crystal  space group  method  result
NaLi3I4  Pca21  DFT (r2SCAN)  maximum longitudinal piezoelectric stress coefficient 0.32 C/m2; maximum longitudinal piezoelectric coefficient d33 38.6 pC/N; piezoelectric voltage coefficient g33 along the direction of its maximum 622.2 mV m/N; largest shear component of the piezoelectric tensor dij 46.8 pC/N; piezoelectric d coefficient for hydrostatic loading 6.8 pC/N; max. k_t² 11.4 %
V2O5  Pmc21  DFT (r2SCAN)  maximum longitudinal piezoelectric stress coefficient 0.71 C/m2; maximum longitudinal piezoelectric coefficient d33 34.3 pC/N; piezoelectric voltage coefficient g33 along the direction of its maximum 225.7 mV m/N; largest shear component of the piezoelectric tensor dij 37.6 pC/N; piezoelectric d coefficient for hydrostatic loading 15.2 pC/N; max. k_t² 11.7 %
YBiMoO6  Pca21  DFT (r2SCAN)  maximum longitudinal piezoelectric stress coefficient 2.14 C/m2; maximum longitudinal piezoelectric coefficient d33 17.9 pC/N; piezoelectric voltage coefficient g33 along the direction of its maximum 75.4 mV m/N; largest shear component of the piezoelectric tensor dij 32.5 pC/N; piezoelectric d coefficient for hydrostatic loading 19.3 pC/N; max. k_t² 14.7 %
RbBe2F5  P31m  DFT-PBEsol  maximum longitudinal piezoelectric stress coefficient 0.06 C/m2; piezoelectric d coefficient for hydrostatic loading 3.5 pC/N; max. k_t² 0.4 %; minimum principal piezoelectric strain coefficient for a field along the polar axis 0.6 pC/N; k²_max (thickness-shear mode) 0.3 %; maximum e31,f 0.08 C/m2
CsNaLi3Cl5  Pm  DFT-PBEsol  maximum longitudinal piezoelectric stress coefficient 0.99 C/m2; max. k_t² 41.3 %; k²_max (thickness-shear mode) 52.2 %; maximum e31,f 1.13 C/m2; maximum piezoelectric energy-harvesting FOM (e31,f)²/(ε_0ε_r) 9.5 GPa
Cs2NaSbSe4  I-42m  DFT-PBEsol  maximum longitudinal piezoelectric stress coefficient 0.41 C/m2; piezoelectric d coefficient for hydrostatic loading 0.0 pC/N; max. k_t² 11.6 %; maximum e31,f 0.71 C/m2
Li4(BH4)Cl3  P6_3cm  DFT (r2SCAN)  maximum longitudinal piezoelectric stress coefficient 0.31 C/m2; piezoelectric d coefficient for hydrostatic loading 1.2 pC/N; max. k_t² 4.9 %; minimum principal piezoelectric strain coefficient for a field along the polar axis -7.3 pC/N; k²_max (thickness-shear mode) 8.7 %; maximum e31,f 0.32 C/m2
SrAcAlO4  I4mm  DFT-PBEsol  maximum longitudinal piezoelectric stress coefficient 1.85 C/m2; maximum longitudinal piezoelectric coefficient d33 14.2 pC/N; piezoelectric voltage coefficient g33 along the direction of its maximum 77.7 mV m/N; largest shear component of the piezoelectric tensor dij 15.1 pC/N; piezoelectric d coefficient for hydrostatic loading 3.5 pC/N; max. k_t² 9.3 %
KSbP2S6  P212121  r²SCAN+rVV10  maximum longitudinal piezoelectric stress coefficient 0.22 C/m2; maximum longitudinal piezoelectric coefficient d33 14.8 pC/N; piezoelectric voltage coefficient g33 along the direction of its maximum 84.6 mV m/N; largest shear component of the piezoelectric tensor dij 72.9 pC/N; piezoelectric d coefficient for hydrostatic loading 0.0 pC/N; max. k_t² 0.7 %